Computed values

DFT-LDA gives C<sub>4</sub>Ca<sub>3</sub>Co (No. 12) a density of states within about 0.2 eV of the Fermi energy of 0.305 states/eV per atom. CHGNet 0.3.0 (machine-learned potential) predicts that Ba<sub>3</sub>Cu<sub>2</sub>O<sub>5</sub> (No. 71) has a K<sub>0</sub> of 87 GPa. HSE06 hybrid DFT gives Ag<sub>5</sub>ClS<sub>2</sub> (No. 12) a ΔE<sub>f</sub> of -0.22 eV/atom. DFT (PBEsol) predicts that Cs3K2AgSb2 (R-3m) (-3.6% biaxial strain in the (10-10) plane, other dimensions held) has an energy relative to the unstrained structure of 14.40 meV per atom and a half-trace of the in-plane stress tensor (compression negative) of -1.717 GPa. rSCAN predicts that FeNi<sub>9</sub>Zn<sub>2</sub> (No. 123) has a density of states within about 0.4 eV of the Fermi energy of 0.767 states/eV per atom, a spin polarisation of the electronic states near the Fermi level of -51.08 % and a maximum local spin moment of 3.118 μB. r²SCAN+rVV10 predicts that In<sub>2</sub>Pb<sub>2</sub>Po<sub>2</sub>S<sub>3</sub> (No. 164) has an atomic volume of 28.3 Å3/atom. r²SCAN0 predicts that AlRbS<sub>2</sub> (No. 15) has a calculated direct gap E<sub>g</sub>,dir of 5.380 eV and a median of the energy distribution of optical transitions of 9.327 eV. HSE06 hybrid DFT predicts that CoTa<sub>8</sub> (No. 139) (biaxial ε<sub>∥</sub> = -2%, (001) plane) has a density of states within about 0.2 eV of the Fermi energy of 0.628 states/eV per atom, an energy relative to the unstrained structure of 13.35 meV per atom and a half-trace of the in-plane stress tensor (compression negative) of -6.809 GPa. SG4 gives CuP<sub>2</sub>Si (No. 46) a density of states within about 0.4 eV of the Fermi energy of 0.303 states/eV per atom. DFT (PBEsol) gives B<sub>2</sub>Nb<sub>3</sub> (No. 127) (biaxial ε<sub>∥</sub> = -1.2%, (001) plane) a calculated band gap E<sub>g</sub> of 0.00 eV. In experiments on unstrained B2Nb3 (P4/mbm), the band gap is 0 eV (metallic, no gap). MS-PBEl gives Co<sub>5</sub>Ga<sub>6</sub> (No. 71) (+2% uniaxial strain parallel to [100]) (remark: doubtful: the average over energy may be far from the value at the Fermi level itself, and can even change the other way) a density of states within about 0.4 eV of the Fermi energy of 0.453 states/eV per atom. r2SCAN meta-GGA gives Ag4SiGeS6 (Cm) (at 8 GPa) an atomic volume of 18.9 Å3/atom. SevenNet-0 (machine-learned potential) predicts that NSc<sub>6</sub>Sn<sub>2</sub> (No. 164) has a K<sub>0</sub> of 81 GPa. MACE-MPA-0 (machine-learned potential) gives BaC<sub>4</sub>O<sub>4</sub> (No. 141) a ΔE<sub>f</sub> of -1.34 eV/atom. HSEsol predicts that CdTe<sub>2</sub>Zn (No. 115) (+1% uniaxial strain parallel to [110]) has a calculated band gap E<sub>g</sub> of 1.56 eV. HSE06 hybrid DFT predicts that Mn2InTaO6 (R3) has a net magnetization of 0.00 μB per atom. DFT (PBEsol) predicts that CrSn (No. 19) has a net magnetization of 0.00 μB per atom. BLYP gives V2CrFe (Fm-3m) a density of states within about 0.2 eV of the Fermi energy of 0.644 states/eV per atom. TPSS gives Ge<sub>4</sub>S<sub>3</sub>SnTe<sub>2</sub> (No. 160) a conduction-band effective mass of 0.28 m_0. r2SCAN meta-GGA predicts that Al<sub>5</sub>CuIrTi (No. 156) (biaxial ε<sub>∥</sub> = +3%, (0001) plane) has an atomic volume of 15.8 Å3/atom. rev-vdW-DF2 predicts that BiAs2ScSe2Te4 (Pm) has an atomic volume of 28.5 Å3/atom. B1WC predicts that Br<sub>4</sub>CuGa (No. 82) has an atomic volume of 29.2 Å3/atom. r2SCAN meta-GGA predicts that LaO<sub>2</sub>ScSe (No. 63) (+3.6% uniaxial strain parallel to [100]) has an atomic volume of 18.4 Å3/atom. r2SCAN meta-GGA gives CdHg<sub>4</sub>Mg<sub>2</sub>Te<sub>7</sub> (No. 160) a calculated direct gap E<sub>g</sub>,dir of 0.195 eV.